## monoclinic bismuth rhenium oxide (BiRe$_2$O$_6$) (C2/c)
r2SCAN results
λ at the reflectance dip: 510 nm
reflectivity at the dip wavelength: 17 %

## hexagonal cesium chromium fluoride (CsCrF$_4$) (P$\bar{6}$2m)
r2SCAN+U results
avg. spin mag. moment per Cr (own + induced): 3 μB

## orthorhombic cesium lithium neptunium selenide (CsLiNpSe$_3$) (Cmcm)
r2SCAN+rVV10 results
average partial charge on cesium by Bader partitioning: 0.80 e
average partial charge on lithium by Bader partitioning: 0.87 e
average partial charge on neptunium by Bader partitioning: 1.91 e
average partial charge on selenium by Bader partitioning: -1.19 e

## Ba4YRu3O12 (Cm)
r2SCAN results
mean atoms-in-molecules (AIM) basin volume for Ba: 22.9 Å^3
mean atoms-in-molecules (AIM) basin volume for Y: 11.7 Å^3
mean atoms-in-molecules (AIM) basin volume for Ru: 10.0 Å^3
mean atoms-in-molecules (AIM) basin volume for O: 13.1 Å^3